| Formula | Symmetry | Case | Theory | Formation energy [eV] |
|---|---|---|---|---|
| Ta5NbN6 | Pm | neutral V_N (site 6 of 6), 24-atom cell, chemical potentials of the pure elements | SevenNet-0 (machine-learned potential) | 1.96 |
| VTaC2 | P4/mmm | neutral Vac_C (next to 4 Ta and 2 V), 32-atom cell, chemical potentials of the pure elements | r2SCAN+D3(BJ)+SOC | 0.80 |